Computed values

## BrClCs6O2 (space group Cmmm), using the Rb6O2ClBr cell parameters
PBEsol results
Debye characteristic temperature from elastic data: 122.7 K

## RuCu2 (space group Cmcm)
r2SCAN results
Debye characteristic temperature from elastic data: 344.7 K

## Np (space group P4/nmm)
CHGNet 0.3.0 (machine-learned potential) results
Debye characteristic temperature from elastic data: 148.9 K
expt.: Np (Pnma): Debye temperature = 163 K (298 K, calorimetric)

## FSiSr (space group R-3m)
LDA results
Debye characteristic temperature from elastic data: 415.4 K

## SrCa3Ir2Ag2N2 (space group Fmmm)
PBEsol results
Debye characteristic temperature from elastic data: 306.6 K

## BeCdSiO4 (space group I-4)
HSE06 results
Debye characteristic temperature from elastic data: 539.3 K

## BiSbTe (space group Pnma)
r2SCAN results
Debye characteristic temperature from elastic data: 141.6 K

## MgRh2V (space group Fm-3m)
r2SCAN results
Debye characteristic temperature from elastic data: 280.0 K